First-principles data

When tetragonal WGeSi(001) (space group P4/nmm, #129) is calculated with DFT-r2SCAN, the E_surf is 1.72 J/m².
When B20 cobalt monosilicide(210) (space group P2_13, #198) (non-spin-polarized) is calculated with DFT-r2SCAN, the E_surf is 2.29 J/m².